First-principles data

Pt2 Te1 Y2 (space group P-6m2, No. 187) / PET-OMat-S (machine-learned potential) (remark: doubtful: the cell is unstable against strain in DFT) / stiffness matrix element C11: 102.0 GPa / stiffness matrix element C12: 110.9 GPa / stiffness matrix element C13: 50.27 GPa / stiffness matrix element C33: 96.41 GPa / stiffness matrix element C44: 21.14 GPa
Ge2 Pd2 Y1 (space group I4/mmm, No. 139), +1% [100] uniaxial strain / vdW-DF3-opt1 / density of states N(E) averaged over approximately EF ± 0.2 eV: 0.507 states/eV per atom